Computed values

compound	symmetry	case	functional	result
Pt5Cu	P4/mmm, No. 123	-	PBEsol	DOS near E_F (about ±0.2 eV) 1.464 states/eV per atom; isotropic shear modulus μ (Hill approximation) 69.86 GPa; aggregate Young's modulus Y (VRH) 192.7 GPa; c11 398.3 GPa; c12 187.0 GPa; c13 228.4 GPa
AgCuPS4	I-4	-0.75% biaxial strain in the (001) plane	PBEsol	DOS near E_F (about ±0.2 eV) 0.698 states/eV per atom; strain energy E_s 0.395 meV atom⁻¹; mean biaxial stress (tension positive) -0.252 GPa